{"compound": "Nb12WO33", "space_group": "#5", "system": "V(Nb)^×, Nb-rich", "method": "r2SCAN", "energy of formation [eV]": 13.29}
{"compound": "TbCu4Ag", "space_group": "#216", "method": "r2SCAN", "volume per atom [Å³/atom]": 14.8}
{"compound": "Ti4Co4Ge7 (101)", "space_group": "#139", "system": "no spin", "method": "r2SCAN", "surface energy per unit area [J/m^2]": 1.81}
{"compound": "Sr3GaN3", "space_group": "#176", "method": "HSE06", "net magnetic moment μ [μB per atom]": 0.00}
{"compound": "Y2Zn15Ga2", "space_group": "#166", "method": "a learned potential, on slabs that it relaxed and DFT didn't", "Wulff-averaged surface energy from slabs optimized by a machine learning interatomic potential without DFT relaxation [J/m^2]": 1.27, "Wulff area fraction of the main facet family from slabs relaxed with a machine-learning potential but not with DFT [%]": 20, "flatness of the Wulff construction from slabs optimized with a machine-learned interatomic potential and not with DFT": 1, "Wulff shape elongation (MLIP-relaxed slabs, no DFT relaxation)": 1.07, "sphericity of the equilibrium crystal shape from slabs relaxed with a machine-learning potential rather than DFT": 0.98}
{"compound": "Ca2V3O9", "space_group": "#9", "method": "r2SCAN+U", "largest atom-resolved magnetic moment [μB]": 0.70, "magnetization [T]": 0.00, "lowest energy among non-FM spin configurations, referenced to FM [meV per magnetic atom]": -4}
{"compound": "NiRuGa2", "space_group": "P4/mmm", "system": "(111) surface", "method": "r2SCAN", "remark": "on (111), with the saddle 0.47 eV below the gas", "r2SCAN activation energy for H2S dissociation from the gas phase [eV]": 0.00}
{"compound": "AgHg2AlTe4", "space_group": "#121", "system": "face: (0 0 1)", "method": "r2SCAN", "area fraction of {001} facets in the Wulff shape [%]": 35}